Q: What does HSE06 on r2SCAN geometries give for an O atom (bonded to 1 In, 1 Ga and 1 Zn at 1.81 to 2.10 Å) in non-crystalline InGaZnO4 formed by cooling at 270 kelvin per picosecond (defect-free, quenched sample 4) (remark: such values missed their lab check; a learned potential made the glass)?
A: The oxygen-17 quadrupolar coupling C_Q is 3.54 MHz.